Q: What does harmonic transition-state theory on RPBE//rev-vdW-DF2 give for the reaction Mo((CH3)3CN)2Cl2* → Mo((CH3)3CN)2Cl* + Cl* on Mo(110) precovered with 3.4 C2H5 per nm² (1.75 nm² cell) (remark: the saddle has no imaginary mode on a rigid slab; may be too fast, as any rise to the separated fragments isn't counted)?
A: The log₁₀ of the reaction probability per gas-surface collision at 300 °C, without blocking by the layer is -8.7.